Compound, Case, Functional, Remark, "Energy change on moving Dy from the film's middle to the site, negative if favorable [eV per Dy]"
a free-standing (101) film of 6 cation layers cut from anatase (I41/amd) TiO2, "2×1 cell, bare, doped with 2 Dy for Ti and 1 O vacancy per 39 Å² cell, dopants in the second cation layer", r²SCAN+rVV10, this method missed its lab check, -0.207